Ca₂FeAuN (#123) by DFT (r2SCAN) → CIE 1976 lightness 76, colour parameter a* -7, b* (CIELAB color) 3, CIELAB chroma C* 8
LaNiIn₅ (#123) by DFT (r2SCAN) → CIE 1976 lightness 85, colour parameter a* -2, b* (CIELAB color) 2, CIELAB chroma C* 2
Ra4PoI5 (Immm) by r2SCAN+rVV10 → CIE 1976 lightness 35, colour parameter a* -1, b* (CIELAB color) -8, CIELAB chroma C* 8
Ta₄CoNi (#124) by DFT (r2SCAN) → CIE 1976 lightness 80, colour parameter a* 0.00, b* (CIELAB color) 2, CIELAB chroma C* 2
BaW₄O₁₂ (#229) by r2SCAN+U → CIE 1976 lightness 24, colour parameter a* 43, b* (CIELAB color) -21, CIELAB chroma C* 48
Nb₃AsTe₃ (#176) by DFT (r2SCAN) → CIE 1976 lightness 69, colour parameter a* -2, b* (CIELAB color) 5, CIELAB chroma C* 5
Co₅Si (#65) by DFT (r2SCAN) → CIE 1976 lightness 77, colour parameter a* 3, b* (CIELAB color) 2, CIELAB chroma C* 4
antiperovskite Y3TlC (Pm-3m) by DFT (r2SCAN) → CIE 1976 lightness 72, colour parameter a* 6, b* (CIELAB color) -4, CIELAB chroma C* 7
Pd₂Cu₅Au₂ (#12) by DFT (r2SCAN) → CIE 1976 lightness 83, colour parameter a* 1, b* (CIELAB color) 5, CIELAB chroma C* 5
Pd5ZnIn2 (Pbam) by DFT (r2SCAN) → CIE 1976 lightness 83, colour parameter a* 1, b* (CIELAB color) 8, CIELAB chroma C* 8
HfTi₄Ru (#12) by DFT (r2SCAN) → CIE 1976 lightness 80, colour parameter a* -2, b* (CIELAB color) 1, CIELAB chroma C* 2
BaZnIn2Al (I-4m2) by DFT (r2SCAN) → CIE 1976 lightness 81, colour parameter a* 1, b* (CIELAB color) -1, CIELAB chroma C* 1
Mg₂Ga (#62) by DFT (r2SCAN) → CIE 1976 lightness 90, colour parameter a* 0.00, b* (CIELAB color) -2, CIELAB chroma C* 2
Mg3Pd2Sn3 (Cmcm) by DFT (r2SCAN) → CIE 1976 lightness 81, colour parameter a* 2, b* (CIELAB color) 0.00, CIELAB chroma C* 2
V₅GeB₂ (#140) by DFT (r2SCAN) → CIE 1976 lightness 76, colour parameter a* 2, b* (CIELAB color) 1, CIELAB chroma C* 2
Ag2In5 (I4/mmm) by DFT (r2SCAN) → CIE 1976 lightness 96, colour parameter a* 0.00, b* (CIELAB color) 0.00, CIELAB chroma C* 0.00
CaPt2Si3 (C2/m) by DFT (r2SCAN) → CIE 1976 lightness 78, colour parameter a* 0.00, b* (CIELAB color) 4, CIELAB chroma C* 4
NbWPd6 (Pmm2) by DFT (r2SCAN) → CIE 1976 lightness 81, colour parameter a* 0.00, b* (CIELAB color) -1, CIELAB chroma C* 1
CeBi₂O₄Te (#123) by r2SCAN+U → CIE 1976 lightness 64, colour parameter a* 3, b* (CIELAB color) -6, CIELAB chroma C* 7
Ta3W2Mo3 (Pmmm) by DFT (r2SCAN) → CIE 1976 lightness 78, colour parameter a* 3, b* (CIELAB color) -1, CIELAB chroma C* 3
Ti3Al4C6 (R-3m) by DFT (r2SCAN) → CIE 1976 lightness 61, colour parameter a* 3, b* (CIELAB color) -5, CIELAB chroma C* 6
SrGa₂H₂ (#164) by DFT (r2SCAN) → CIE 1976 lightness 70, colour parameter a* 1, b* (CIELAB color) -1, CIELAB chroma C* 2
CuPd₂Te₄ (#12) by DFT (r2SCAN) → CIE 1976 lightness 88, colour parameter a* -1, b* (CIELAB color) 9, CIELAB chroma C* 9
W₂Ru₃Ga (#123) by DFT (r2SCAN) → CIE 1976 lightness 82, colour parameter a* -1, b* (CIELAB color) 2, CIELAB chroma C* 2
PbNbS₂ (#194) by DFT (r2SCAN) → CIE 1976 lightness 69, colour parameter a* -2, b* (CIELAB color) -3, CIELAB chroma C* 4
ordered Mn₃Ge₀.₅Si₀.₅ (#123) by DFT (r2SCAN) → CIE 1976 lightness 80, colour parameter a* -3, b* (CIELAB color) 4, CIELAB chroma C* 4
Y2Pd5Ga5 (Pmmm) by DFT (r2SCAN) → CIE 1976 lightness 73, colour parameter a* 8, b* (CIELAB color) 3, CIELAB chroma C* 9
ZrMn₂C₂ (#164) by DFT (r2SCAN) → CIE 1976 lightness 75, colour parameter a* 2, b* (CIELAB color) 2, CIELAB chroma C* 3
GdSn₃ (#221) by DFT (r2SCAN) → CIE 1976 lightness 87, colour parameter a* -1, b* (CIELAB color) 1, CIELAB chroma C* 2
Sc3Ru2Cu (P4/mmm) by DFT (r2SCAN) → CIE 1976 lightness 74, colour parameter a* -3, b* (CIELAB color) -1, CIELAB chroma C* 3
ScTe₃ (#63) by r2SCAN+rVV10 → CIE 1976 lightness 76, colour parameter a* 1, b* (CIELAB color) 1, CIELAB chroma C* 2
La₃ScTe₄ (#65) by r2SCAN+rVV10 → CIE 1976 lightness 48, colour parameter a* 12, b* (CIELAB color) 3, CIELAB chroma C* 12